r2SCAN on HSE06 geometries predicts that magnesium at the aluminum position neighboring lithium at the aluminum position in w-aluminium nitride (charge 0, spin 3/2, about Cs symmetry, nucleus: N with 2 Al at 1.86 Å, 1 Li at 1.97 Å and 1 Mg at 2.08 Å, with the most spin) (remark: in a test radical the isotropic part was over 25% off the all-electron value) has an isotropic part of the nitrogen-14 hyperfine tensor of 13.1 MHz and an axial part b of the ¹⁴N hyperfine interaction (A∥ = a_iso + 2b) of 10.8 MHz.